Q: What does DFT-r2SCAN give for monoclinic Li₁₈CaMg₂Hf₆Zr₆N₂₄ (space group C2/m, #12)?
A: The shear modulus is 107 GPa and the Young's modulus is 258 GPa.